Ba2Te3O8 (C2/c) was studied in r²SCAN+rVV10 shifted to the HSE06 gap, where its refractive index at long wavelengths equals 1.73, its electronic permittivity equals 2.99, its refractive index at 589 nm equals 1.76, its birefringence at long wavelengths equals 0.089, its birefringence at 589 nm equals 0.100 and its Abbe number equals 30.

orthorhombic cobalt uranium oxide Co₃U₂O₈ (Pnnm) was studied in r²SCAN+U shifted to the HSE06 gap, where its refractive index at long wavelengths equals 2.14, its electronic permittivity equals 4.58, its refractive index at 589 nm equals 2.20, its birefringence at long wavelengths equals 0.108, its birefringence at 589 nm equals 0.116 and its Abbe number equals 25.